DFT results

TiTaGaC (space group P6_3mc) was studied in PBE, where its density equals 9.19 g/cm³, its cohesive energy equals 6.67 eV/atom and its states at Fermi level equals 0.30 per eV per atom.
Within r²SCAN, chalcopyrite copper aluminium diselenide (space group I-42d) is found to have a shear modulus of 32 GPa and a Young's modulus of 83 GPa.
SrY2Fe2O7 (space group P42/mnm) was studied in r²SCAN+U, where its computed band gap equals 2.9 eV.
Rb2MnPdF6 (space group P4/mmm) was studied in r²SCAN+U, where its formation energy equals -2.6 eV per atom.
Within a study of an altermagnet's splitting in HSE06 (with r²SCAN+U's k-mesh correction), NiOsO3(OH) (space group P2_1) (remark: from a coarse k-mesh) is found to have a mean altermagnetic splitting in HSE06 of 0.059 eV.
Within r²SCAN+D4, N2H2S3Cl4 (space group C2) is found to have a magnetic moment of 0.0 μB per atom.
TiS2 (titanium(IV) sulfide) (space group P2_1/m) was studied in PBE, where its formation energy equals -1.2 eV per atom. Measurements on TiS2 (P-3m1) find a formation enthalpy of -407.1 kJ/mol (298 K).
Within r²SCAN, BaCrHO2 (space group P4/mmm) is found to have a volume of 12 Å³ per atom.